DFT results

* tetragonal InGaSb2(112) [zincblende (110)]/tetragonal zinc tin antimonide (110) interface, fit 2: r2SCAN+rVV10 interfacial separation energy per unit area 1.25 J/m², shortest cross-interface distance d_min 2.61 Å, interface dipole potential step -0.09 eV
* rhombohedral antimony(0001)/hexagonal titanium aluminum carbide 312 (0001) interface: r2SCAN+rVV10 work of separation (WoS) 2.17 J/m², shortest film–substrate distance 2.65 Å, contact potential difference Φ(film) − Φ(substrate) -0.78 eV
* Pnma LaFeO3(100) on Amm2 BaTiO3(010): r2SCAN+rVV10 work of separation (WoS) 2.80 J/m², shortest film–substrate distance 1.92 Å, interface dipole barrier 0.28 eV
* R-3m RbNdS2(0001) on P-62m CaP(10-10): r2SCAN+rVV10 with HSE06 band edges (remark: 4f levels left out) valence band discontinuity ΔE_v (positive if higher in the film) 0.01 eV, conduction band discontinuity ΔE_c (positive if higher in the film) 2.06 eV